Simulation summary

With PBEsol, we obtain for thorium diantimonide in No. 129 a C33 of 108.3 GPa, a C44 of 22.96 GPa, a Poisson's ratio νH in the Hill approximation of 0.325, a polycrystalline longitudinal sound velocity of 3.668 km/s, a vt (polycrystal) of 1.869 km/s and a θD from the mean sound velocity of 203.9 K. With PET-OMat-S (machine-learned potential), we obtain for KSbSe2 in No. 13 (+4.5% uniaxial strain along [001], other dimensions held) a strain energy of 8.629 meV per atom and a uniaxial tensile stress (negative in compression) of 1.653 GPa.